Simulation summary

Compound	Case	Method	Quadrupole coupling eQVzz/h of ²⁷Al [MHz]	Net spin on the atom (in its Voronoi cell) [electrons]
AlN	Ti_Al-Si_Al pair, charge +1, spin 1/2, about C1 symmetry, nucleus: Al with 4 N at 1.88 to 1.89 Å, 3.14 Å from the atom with the most spin	DD-PBE0 on HSE06 geometries	-1.79	0.003